Calculated properties

r²SCAN run on hexagonal Li₃P [P6/mmm], element: Li finished: average Li 1s screening shift = 1.53 eV